Computed values

formula  symmetry  method  result
Pt8Mo  #139  EAM (force field)  bulk modulus 261 GPa
PdCa2  #139  DFT-r2SCAN  mean Fermi velocity 5.205 10⁵ m/s; Drude plasma energy (mean over directions) 4.157 eV; Drude plasma energy (in the basal plane) 3.942 eV; Drude plasma energy (along c) 4.557 eV; resistivity times mean free path, ρλ (mean over directions) 19.16 10⁻¹⁶ Ω m²; resistivity times mean free path, ρλ (in the basal plane) 20.50 10⁻¹⁶ Ω m²